Crystal, Symmetry, System, Theory, Remark, Electron effective mass m* [m₀]
cuprous tetrachloroaluminate (CuAlCl4), "P2/m, No. 10", "+2.4% uniaxial strain along [100], other dimensions held", r2SCAN, -, 0.49
K3Cu3As2, "R-3m, No. 166", +3% biaxial strain in the (0001) plane, r2SCAN, -, 0.44
W3MoO12, Cm, "+2.4% uniaxial strain along [100], other dimensions held", r2SCAN, doubtful, 0.47
BaSrZrSnO6, Pmmm, -, r2SCAN, -, 0.40
HfTiO4, I-4m2, +1.2% biaxial strain in the (001) plane, PBEsol, -, 0.74
HfZrSnO6, "P3m1, No. 156", -, LDA, -, 0.67
BiInSe2Te, "R3m, No. 160", -, PBE+D3(BJ), -, 0.19
tetragonal perovskite strontium tin oxide, -, +1.5% uniaxial strain along [001], PBEsol, -, 0.29
Si2COS, "Cc, No. 9", -1.6% uniaxial strain along [010], WC, doubtful, 0.61
SbNbC2, -, "two-dimensional (2D) nanosheet, +2.4% uniaxial strain in its plane, at right angles to a shortest lattice vector, other dimensions held", PBE, -, 0.28
indium orthoniobate (InNbO4), "Cmmm, No. 65", -, LDA, -, 0.63
Mg3Al2SnO8, "Cm, No. 8", -, r2SCAN, -, 0.37
MgZn4S4Se, R3m, "+2.4% biaxial strain in the (0001) plane, other dimensions held", PBEsol, -, 0.15
BaPb2As2O8, "P1, No. 1", +2% biaxial strain in the (010) plane, PBEsol, -, 0.48
AgLiSb2F12, "R-3m, No. 166", -, PBEsol, -, 0.71
Y3Sc4N7, "C2/m, No. 12", -, r2SCAN, doubtful, 0.23
ordered PbS0.2Se0.8, "Immm, No. 71", +3.6% uniaxial strain along [001], mBJ, -, 0.20
monoclinic rubidium tantalate, "C2/m, No. 12", -, PBEsol, doubtful, 2.80
InAlPAs, Pmm2, +1.5% shear strain between [100] and [001], PBEsol, doubtful, 0.10
InAlO3, "R3m, No. 160", -1% biaxial strain in the (11-20) plane, PBEsol, -, 0.26
Mo2SSeTe2, Cm, +6.75% shear strain between [100] and [010], rVV10, -, 0.75
MgCdZn2S4, "P3m1, No. 156", -1% uniaxial strain along [0001], GLLB-SC, -, 0.21
Sr2ZrPbO6, Pmm2, -, PBE, -, 0.28
rutile germanium(IV) oxide, -, -0.8% uniaxial strain along [100], PBEsol, -, 0.21